Calculated properties

- CdBe2S2Se in C222: r2SCAN volume 17 Å³ per atom